First-principles data

Crystal & System & Method & Remark & Ionisation energy [eV] \\
\hline
HfSSe & two-dimensional structure & HSEsol & doubtful & 6.3 \\